Task: estimate the DFT (r2SCAN) result for Li2CdSiO4 in Pnma.
Answer: nearest neighbours (Si–O) 1.63 Å, nearest neighbours (Li–O) 1.92 Å and nearest neighbours (Cd–O) 2.16 Å

Q: What does DFT (r2SCAN) give for LaCu2Sn in Pmmn?
A: The nearest neighbours (Cu–Cu) is 2.66 Å, the nearest neighbours (Cu–Sn) is 2.66 Å and the nearest neighbours (La–Cu) is 3.06 Å.

Task: estimate the r2SCAN+rVV10 result for Na3USn2Se6 in C2/m.
Answer: nearest neighbours (U–Se) 2.77 Å, nearest neighbours (Sn–Se) 2.95 Å and nearest neighbours (Na–Se) 2.97 Å

Q: What does DFT (r2SCAN) give for iridium(III) selenide (Ir2Se3) in R-3c?
A: The nearest neighbours (Ir–Se) is 2.48 Å.

Task: estimate the DFT (r2SCAN) result for Th2Co in C2/m.
Answer: nearest neighbours (Th–Co) 2.66 Å

Task: estimate the r2SCAN+rVV10 result for OsOF3 in Cmcm.
Answer: nearest neighbours (Os–O) 1.80 Å and nearest neighbours (Os–F) 1.89 Å

Task: estimate the r2SCAN+rVV10 result for GeHgSe4Sr in Ama2.
Answer: nearest neighbours (Ge–Se) 2.33 Å, nearest neighbours (Hg–Se) 2.56 Å and nearest neighbours (Sr–Se) 3.16 Å

Task: estimate the r2SCAN+rVV10 result for SeS in P1.
Answer: nearest neighbours (S–S) 2.06 Å and nearest neighbours (Se–S) 2.23 Å

Q: What does DFT (r2SCAN) give for CaPd2Zn10 in Fmmm?
A: The nearest neighbours (Zn–Zn) is 2.57 Å, the nearest neighbours (Pd–Zn) is 2.58 Å and the nearest neighbours (Ca–Zn) is 3.07 Å.

Q: What does DFT (r2SCAN) give for Cu3MnPt4 in I4/mmm?
A: The nearest neighbours (Pt–Cu) is 2.64 Å and the nearest neighbours (Mn–Pt) is 2.67 Å.

Task: estimate the r2SCAN+U result for CrF8In2Pb in P-1.
Answer: nearest neighbours (Cr–F) 1.95 Å, nearest neighbours (In–F) 2.13 Å and nearest neighbours (Pb–F) 2.44 Å

Q: What does r2SCAN+rVV10 give for C4H2P2OCl4 in P-421m?
A: The nearest neighbours (C–H) is 1.08 Å, the nearest neighbours (C–O) is 1.36 Å, the nearest neighbours (C–P) is 1.80 Å and the nearest neighbours (P–Cl) is 2.07 Å.

Q: What does r2SCAN+rVV10 give for NaSe3TlU in P21/m?
A: The nearest neighbours (U–Se) is 2.74 Å, the nearest neighbours (Na–Se) is 2.97 Å and the nearest neighbours (Tl–Se) is 3.11 Å.

Task: estimate the DFT (r2SCAN) result for CuK6O8Si2 in P-1.
Answer: nearest neighbours (Si–O) 1.62 Å, nearest neighbours (Cu–O) 1.95 Å and nearest neighbours (K–O) 2.63 Å

Q: What does DFT (r2SCAN) give for In5PdSc6 in Cmmm?
A: The nearest neighbours (Sc–In) is 2.98 Å and the nearest neighbours (Sc–Pd) is 3.03 Å.

Task: estimate the DFT (r2SCAN) result for BCo3Hf in Pm-3m.
Answer: nearest neighbours (Co–B) 1.92 Å and nearest neighbours (Hf–Co) 2.72 Å

Task: estimate the r2SCAN+rVV10 result for ClGdH2O2 in Pnma.
Answer: nearest neighbours (O–H) 0.97 Å, nearest neighbours (Gd–O) 2.35 Å and nearest neighbours (H–Cl) 2.45 Å

Q: What does r2SCAN+U give for cobalt dititanate (CoTi2O5) in C2/c?
A: The nearest neighbours (Ti–O) is 1.82 Å and the nearest neighbours (Co–O) is 2.08 Å.

Q: What does r2SCAN+rVV10 give for Te4Ti2Zr in C2/m?
A: The nearest neighbours (Ti–Te) is 2.74 Å and the nearest neighbours (Zr–Te) is 2.89 Å.

Task: estimate the DFT (r2SCAN) result for BiPd7Sb2 in I4/mmm.
Answer: nearest neighbours (Pd–Sb) 2.64 Å and nearest neighbours (Pd–Bi) 2.91 Å

Q: What does DFT (r2SCAN) give for CCuZr2 in Cmcm?
A: The nearest neighbours (Zr–C) is 2.30 Å and the nearest neighbours (Cu–Cu) is 2.65 Å.

Task: estimate the DFT (r2SCAN) result for La2SrZn in P4/mmm.
Answer: nearest neighbours (La–La) 3.17 Å, nearest neighbours (La–Zn) 3.18 Å and nearest neighbours (Sr–Sr) 3.90 Å

Task: estimate the DFT (r2SCAN) result for CaFSe2Y in P4/nmm.
Answer: nearest neighbours (Ca–F) 2.37 Å and nearest neighbours (Y–Se) 2.60 Å

Q: What does DFT (r2SCAN) give for FePdSi in P4/nmm?
A: The nearest neighbours (Fe–Si) is 2.37 Å and the nearest neighbours (Pd–Si) is 2.40 Å.

Q: What does DFT (r2SCAN) give for Au5InLa6 in Immm?
A: The nearest neighbours (La–Au) is 3.15 Å and the nearest neighbours (La–In) is 3.35 Å.

Task: estimate the DFT (r2SCAN) result for AgO6Pd3 in Cmmm.
Answer: nearest neighbours (Pd–O) 1.97 Å and nearest neighbours (Ag–O) 2.26 Å

Task: estimate the DFT (r2SCAN) result for Al2Fe7 in P-3m1.
Answer: nearest neighbours (Fe–Fe) 2.39 Å and nearest neighbours (Fe–Al) 2.50 Å

Task: estimate the DFT (r2SCAN) result for GeNbZr in I4/mmm.
Answer: nearest neighbours (Nb–Nb) 2.73 Å, nearest neighbours (Nb–Ge) 2.79 Å and nearest neighbours (Zr–Ge) 2.80 Å

Task: estimate the r2SCAN+rVV10 result for C18H6Ca3O12 in R-3.
Answer: nearest neighbours (H–C) 1.08 Å, nearest neighbours (C–O) 1.25 Å, nearest neighbours (C–C) 1.39 Å and nearest neighbours (Ca–O) 2.24 Å

Q: What does DFT (r2SCAN) give for RbTiNbO5 in Pnma?
A: The nearest neighbours (Nb–O) is 1.78 Å, the nearest neighbours (Ti–O) is 1.78 Å and the nearest neighbours (Rb–O) is 2.91 Å.

Task: estimate the DFT (r2SCAN) result for Fe3ScTi2 in P4/mmm.
Answer: nearest neighbours (Ti–Fe) 2.57 Å and nearest neighbours (Sc–Fe) 2.82 Å

Task: estimate the DFT (r2SCAN) result for Np2O2Cl4F in Cmmm.
Answer: nearest neighbours (Np–O) 2.04 Å, nearest neighbours (Np–F) 2.30 Å and nearest neighbours (Np–Cl) 2.70 Å